DFT results

Mn1 Pd12 Zr3 (P4/mmm) by r²SCAN => energy of formation -0.74 eV/atom